[DFT-HSE06] HfAgGe2 in P4/nmm, (100)-oriented surface, 5.8 Å thick film: electronic DOS in a window of about ±0.2 eV centered on the Fermi energy = 0.440 states/eV per atom
[EAM (force field)] Ti4FePd3 in P4/mmm, (110) surface, 10.0 Å film: surface energy γ = 1.57 J/m²